According to DFT-PBEsol, La2LuAlO6 in C2/m has an electron effective mass m* of 1.12 m₀.